r2SCAN+rVV10 predicts that the reaction O-H* + MoO2Cl2 → O-MoO2Cl* + HCl at a full inhibitor layer of (dimethylamino)trimethylsilane (bound by SiMe3(NMe2) + H* → SiC3H9* + C2H7N; 2.5 per nm²) on amorphous HfO2 with 6.7 OH per nm² (1.19 nm² cell) (remark: not checked against measurements; an unconfirmed saddle; one patch of a glass that a learned potential made) has a transition-state energy (relative to the separated reactants) of -0.32 eV, an activation barrier (from the adsorbed state) of 0.88 eV and a shift of the transition-state energy by the inhibitor (inhibited less uninhibited surface, each at its best site) of 0.79 eV.

rev-vdW-DF2//r2SCAN+rVV10 predicts that the reaction [C4H10O2Si]H* + RuO4 → [C4H10O2Si]ORuO2(OH)* at a full inhibitor layer of butyltrihydroxysilane (bound by Si(nBu)(OH)3 + H* → SiC4H11O2* + H2O; 2.8 per nm²) on a-SiO$_{2}$ with a surface OH coverage of 4.1 per nm² (1.45 nm² supercell) (remark: not checked against measurements; one patch of a glass that a learned potential made; the slab has a lower form) has a transition-state energy (relative to the separated reactants) of 0.78 eV, an activation barrier (from the adsorbed state) of 1.10 eV and a reaction energy (from the separated reactants to the adsorbed products) of -0.56 eV.

ωB97M-V//r2SCAN+rVV10 predicts that the reaction Ru(tmm)(CO)3 → Ru(tmm)(CO)2* + CO (Ru(tmm)(CO)3 = tricarbonyl(trimethylenemethane)ruthenium) at a full inhibitor layer of acetylacetone (enol) (bound by Hacac + OH* → C5H7O2* + H2O; 3.6 per nm²) on a-Al$_{2}$O$_{3}$ with a surface OH coverage of 7.2 per nm² (1.11 nm² supercell) (remark: not checked against measurements; a higher saddle may lie on the way; a surface atom is drawn up, over an unknown barrier; an unconfirmed saddle; one patch of a glass that a learned potential made; the slab has a lower form) has a transition-state energy (relative to the separated reactants) of 1.87 eV, an activation barrier (from the adsorbed state) of 2.52 eV and a shift of the transition-state energy by the inhibitor (inhibited less uninhibited surface, each at its best site) of 1.16 eV.

optB88-vdW//r2SCAN+rVV10 gives the reaction HfCl4 → HfCl3* + Cl* at a full inhibitor layer of HCOOH (bound by HCOOH → CHO2* + ½ H2; 7.4 per nm²), less one molecule per cell, on clean W(110) surface (1.48 nm² supercell) (remark: not checked against measurements) a transition-state energy (relative to the separated reactants) of -0.70 eV, an activation barrier (from the adsorbed state) of 1.05 eV, a shift of the transition-state energy by the inhibitor (inhibited less uninhibited surface, each at its best site) of 1.74 eV and a reaction energy (from the separated reactants to the adsorbed products) of -0.77 eV.

r2SCAN+rVV10 predicts that the reaction Hf(NEtMe)4 → C12H31HfN4* + H* (by C-H scission; Hf(NEtMe)4 = tetrakis(ethylmethylamido)hafnium) at a full inhibitor layer of (dimethylamino)trimethylsilane (bound by SiMe3(NMe2) → SiC5H14N* + ½ H2; 1.9 per nm²), less one molecule per cell, on clean Ru(0001) surface (1.57 nm² supercell) (remark: not checked against measurements; an unconfirmed saddle; the inhibitors move aside, over an unknown barrier) has a transition-state energy (relative to the separated reactants) of -2.38 eV, an activation barrier (from the adsorbed state) of 0.45 eV and a shift of the transition-state energy by the inhibitor (inhibited less uninhibited surface, each at its best site) of 1.08 eV.

ωB97M-V//r2SCAN+rVV10 gives the reaction Mo(CO)6 → Mo(CO)5* + CO at a full inhibitor layer of trichloro(propyl)silane (bound by Si(nPr)Cl3 + H* → SiC3H7Cl2* + HCl; 2.6 per nm²) on amorphous Si$_{3}$N$_{4}$ film surface with NH$_{2}$ and NH site densities of 4.3 and 4.3 nm⁻², respectively (1.16 nm² supercell) (remark: not checked against measurements; its edge-sharing tetrahedra may be unusually reactive; one patch of a glass that a learned potential made; the slab has a lower form) a transition-state energy (relative to the separated reactants) of 1.67 eV, an activation barrier (from the adsorbed state) of 2.35 eV, a shift of the transition-state energy by the inhibitor (inhibited less uninhibited surface, each at its best site) of 1.11 eV, a reaction energy (from the separated reactants to the adsorbed products) of 0.84 eV and a reaction energy (from the separated reactants to the separated products) of 0.86 eV.

r2SCAN+rVV10 gives the reaction [C5H4N]* + Ru(tmm)(CO)3 → [C5H4N]Ru(tmm)(CO)2* + CO (Ru(tmm)(CO)3 = tricarbonyl(trimethylenemethane)ruthenium) at a full inhibitor layer of pyridine (bound by pyridine → C5H4N* + ½ H2; 4.5 per nm²) on clean (100)-oriented TiN surface (1.78 nm² supercell) (remark: not checked against measurements; from a constrained structure, not a true saddle) a transition-state energy (relative to the separated reactants) of 6.30 eV.

rev-vdW-DF2//r2SCAN+rVV10 gives the reaction Ru(EtCp)2 → C14H17Ru* + H* (by C-H scission; Ru(EtCp)2 = bis(ethylcyclopentadienyl)ruthenium) at a full inhibitor layer of iodoethane (bound by EtI → C2H5* + I*; 2.7 per nm²), less one molecule per cell, on clean Cu(111) surface (1.48 nm² supercell) (remark: not checked against measurements; an unconfirmed saddle) a transition-state energy (relative to the separated reactants) of 0.21 eV, an activation barrier (from the adsorbed state) of 1.14 eV and a shift of the transition-state energy by the inhibitor (inhibited less uninhibited surface, each at its best site) of -0.13 eV.